DFT results

At the RPBE ΔSCF on r²SCAN+rVV10 geometries level, a Ga atom (bonded to 3 C, and to N of the surface) of intact adsorbed GaEt3 on clean, distorted cubic TaN(100) surface (adsorbed at an areal density of 0.65/nm²) (remark: not checked against measurements; the thin slab distorts; the surface is metastable, as it has a lower form; the slab is probably too thin, so it may be 0.4 eV off) shows a core-level Ga 2p3/2 binding-energy shift (relative to Ga bonded to 3 C in gaseous GaEt3, after adding the adsorbate-free surface's work function) of -2.41 eV.